We ran r²SCAN, from the elastic constants on Hf3ZnO (space group Cmcm) and found that its polycrystalline longitudinal sound velocity is 4.69 km s⁻¹, its v_t (polycrystal) is 2.64 km s⁻¹ and its Debye characteristic temperature from elastic data is 343 K.
When sulvanite Cu3NbS4 (space group P-43m) is calculated with r²SCAN+rVV10, from the elastic constants, the polycrystalline longitudinal sound velocity is 4.49 km s⁻¹, the v_t (polycrystal) is 2.62 km s⁻¹ and the Debye characteristic temperature from elastic data is 314 K.